DFT results

- gas-phase reaction Ru(CH3)Cp(CO)2 → RuCp(CO)2 + CH3: RPBE//PBE0-D3(BJ) (remark: not checked against measurements) reaction enthalpy ΔrH at T = 298 K 197.3 kJ/mol
- gas-phase reaction EtCpH → cyclo[C(CH2)CH2CHCHCH] + CH3, EtCpH: 1-ethylcyclopentadiene: optB88-vdW//PBE0-D3(BJ) reaction enthalpy ΔrH at T = 298 K 267.5 kJ/mol